PBEsol predicts that Co7Pt (space group Fm-3m) has an E_f of 0.01 eV per atom.
r²SCAN predicts that monoclinic Mg2NbN3 (space group P2_1/c) has an E_f of -1.23 eV per atom.